Crystal & Symmetry & System & Method & Remark & Result \\
\hline
Fe₃CoCuAl₅ & Pm & - & r²SCAN & the magnetic order is undecided & maximum local magnetic moment 2.27 μB; volume magnetization μ_0M 0.05 T; absolute spin polarisation at the Fermi level 6 %; magnetic energy difference ΔE = E_other − E_FM (lowest-energy other order) -58 meV per magnetic atom \\
CeVSe₃ & Cmcm & - & r²SCAN & - & maximum local magnetic moment 1.97 μB; volume magnetization μ_0M 0.31 T; absolute spin polarisation at the Fermi level 100 %; magnetic energy difference ΔE = E_other − E_FM (lowest-energy other order) 8.7 meV per magnetic atom \\
GeW₂O₇ & P-1 & - & r²SCAN & - & crystal density 7.07 g/cm^3; energy above the lowest-energy combination of other phases 66 meV per atom; crystal binding energy relative to isolated atoms 6.04 eV atom⁻¹ \\
Ga₃VO₆ & R3 & - & r2SCAN+U & - & K_0 231 GPa \\
Ni2Fe2O3(TeO3)2 & P321 & - & r2SCAN+U+rVV10 & - & crystal density 5.40 g/cm^3; energy above the lowest-energy combination of other phases 52 meV per atom \\
Bi₂TeSe₆ & Pnma & - & r2SCAN+rVV10 & - & magnetization M 0.00 μB/atom \\
Y₄Fe₃CoB₄ & P-42m & - & r²SCAN & - & calculated band gap 0.00 eV \\
potassium tetrafluorochlorate (100) surface & I4/mcm & - & r²SCAN & - & surface energy per unit area 0.17 J/m2 \\
nickel tellurite & Pnma & - & r2SCAN+U+rVV10 & - & ΔH_f -1.19 eV atom⁻¹ \\
TlAgF₄ & R-3m & - & HSE & - & calculated smallest direct gap 1.49 eV; bandgap calculated with spin–orbit coupling (SOC) 1.36 eV \\
ZrV2O5 & C2/c & double counting: following, bands: r2scan, kelvin: 600 & r2SCAN+DMFT at 600 K & - & DMFT magnetic-ion character of the band-edge states (lesser of the two edge values, 0 if there is no gap or a broad band defines it) 86 % \\
NiTi₂V₂N₃ & P-3m1 & - & r²SCAN & - & crystal density 6.15 g/cm^3; energy above the lowest-energy combination of other phases 206 meV per atom; crystal binding energy relative to isolated atoms 5.91 eV atom⁻¹; total density of states (TDOS) at E_F 0.73 per eV per atom \\
Ba6SrI14 & R-3 & - & r²SCAN & - & K_0 21 GPa \\
MnFeBO₄ & Pnma & - & r2SCAN+U & - & average volume per atom 9.9 Å^3/atom \\
MnFe2CoPt4 & P4/mmm & - & r²SCAN & - & crystal density 14.89 g/cm^3; energy above the lowest-energy combination of other phases 36 meV per atom; crystal binding energy relative to isolated atoms 5.39 eV atom⁻¹; total density of states (TDOS) at E_F 0.46 per eV per atom \\
Mg5Se3S2 & P63/mmc & - & r2SCAN+rVV10 & - & calculated smallest direct gap 3.43 eV \\
SrGe₂O₄ & P-1 & - & r²SCAN & - & magnetization M 0.00 μB/atom \\
ordered Cd₀.₅Zn₀.₅SnSb₂ & I-42m & - & r2SCAN+rVV10 & - & ΔH_f -0.06 eV atom⁻¹ \\
CaAlSi₄N₇ (10-11) surface & P6₃mc & - & r²SCAN & - & surface energy per unit area 2.33 J/m2 \\
ZnFeO₂ & Amm2 & - & G0W0 from HSE06 & - & smallest same-spin direct gap from G0W0 on top of HSE06 1.37 eV; CBM exchange splitting (G0W0, HSE06 starting point) 0.00 eV; HSE06+G0W0 band gap 1.25 eV; VBM exchange splitting ΔE_ex (G₀W₀/HSE06) 0.00 eV \\
Ba₂NiAs₂ & P6₃/mmc & - & r²SCAN & - & crystal density 5.62 g/cm^3; energy above the lowest-energy combination of other phases 216 meV per atom; crystal binding energy relative to isolated atoms 3.75 eV atom⁻¹; total density of states (TDOS) at E_F 0.50 per eV per atom \\
MnCoIrSi & C2 & - & r²SCAN & - & average volume per atom 12.6 Å^3/atom \\
Nb₂VS₄ & Pmma & - & r2SCAN+rVV10 & - & crystal density 4.94 g/cm^3; crystal binding energy relative to isolated atoms 5.68 eV atom⁻¹ \\
MnTi₂GeO₆ & P1 & - & r2SCAN+U & - & calculated band gap 0.93 eV \\
YAlAs₂ & P2₁/c & - & r2SCAN+rVV10 & - & average volume per atom 23.9 Å^3/atom \\
YMoSe₃ & C2/m & - & r2SCAN+rVV10 & - & crystal density 6.46 g/cm^3; energy above the lowest-energy combination of other phases 79 meV per atom; crystal binding energy relative to isolated atoms 5.05 eV atom⁻¹ \\
CaTiP2O6 & P312 & - & r2SCAN+U & - & average volume per atom 13.2 Å^3/atom \\
SrCu₂F₆ & C2/m & - & r²SCAN & - & maximum local magnetic moment 0.75 μB; volume magnetization μ_0M 0.00 T; magnetic energy difference ΔE = E_other − E_FM (lowest-energy other order) -19 meV per magnetic atom \\
MnNbN & P4/nmm & - & PBEsol+DMFT at 600 K, paramagnetic & - & mass enhancement m*/m from DFT+DMFT 3.86; γ per formula unit (DMFT) 44.4 mJ/(mol K²); DMFT instantaneous local magnetic moment 2.57 μB; local magnetic moment at long times in dynamical mean-field theory 1.73 μB; E_g (DMFT, paramagnetic) 0.0 eV \\
chromium sulfide chloride (101) surface & I4₁/a & - & r2SCAN+rVV10 & - & E_vac − E_VBM 6.46 eV \\
Cr₄O₇ & P-1 & - & r²SCAN & - & magnetization M 0.91 μB/atom \\
La₂Nb₂O₇ & Fd-3m & u: 2.8, j: 0.48, double counting: following, bands: r2scan, kelvin: 600 & r2SCAN+DMFT at 600 K with U = 2.8 eV and J = 0.48 eV, paramagnetic & - & E_g (DMFT, paramagnetic) 0.0 eV; largest persistent on-site moment along one axis in the paramagnetic DMFT solution 0.90 μB; max. local √⟨m_z²⟩ (DMFT) 1.46 μB \\